Computed values

We ran GGA-PBEsol on Sr2ZnPAs (Cmc21) and found that its computed band gap is 0.53 eV.
When In2BAl2N5 (R3m) is calculated with DSH, the computed band gap is 2.24 eV.